Calculated properties

Task: estimate the Stillinger-Weber (force field) result for CdHgZn2Se3Te [No. 1].
Answer: v_t (polycrystal) 2.069 km s⁻¹ and Debye temperature derived from elastic moduli 230.4 K

Q: What does PET-MAD-S 1.6 (machine-learned potential) give for Ti8ZnCd [Cmmm]?
A: The v_t (polycrystal) is 2.642 km s⁻¹ and the Debye temperature derived from elastic moduli is 340.7 K.

Q: What does SevenNet-0 (machine-learned potential) give for Ni10SnGe [No. 12]?
A: The v_t (polycrystal) is 2.311 km s⁻¹ and the Debye temperature derived from elastic moduli is 342.3 K.

Q: What does GFN1-xTB (tight binding) give for Ga2Al2P3Sb [Cm]?
A: The v_t (polycrystal) is 3.026 km s⁻¹ and the Debye temperature derived from elastic moduli is 354.0 K.